Calculated properties

With CCSD(T)//PBE0-D3(BJ), we obtain for the gas-phase reaction Hf(OMe)4(CO) → Hf(OMe)4 + CO (remark: not checked against measurements) a bond dissociation enthalpy at 298 K of 5.0 kJ/mol.